HSE06 on r2SCAN+rVV10 geometries run on monoclinic (P21/c) Hf0.5Zr0.5O2 with Y on 6.25% of the cation sites and H on 3.12% of the anion sites, stress-free, one quasi-random Hf15Zr15Y2O62H2 cell (remark: not checked against measurements) finished: highest filled level relative to the polar Pca21 phase's (aligned at the anions) = -0.02 eV, lowest empty level relative to the polar Pca21 phase's (aligned at the anions) = -0.19 eV